According to PBEsol, AlAuSe2 in No. 166 has a hole conductivity effective mass (directional harmonic mean) of 0.486 m0.
According to r²SCAN+D3(BJ)-ATM, Au9Nb2Sb in No. 164 has a cell volume per atom of 18.3 Å³ per atom.